DFT results

SiH2OC(CH3)(CHC(CH3)(O))* → SiHOC(CH3)(CHC(CH3)(O))* + H* on Ir(100) / RPBE//rev-vdW-DF2 (remark: not checked against measurements) / ΔE of reaction with adsorbates at infinite separation: -1.13 eV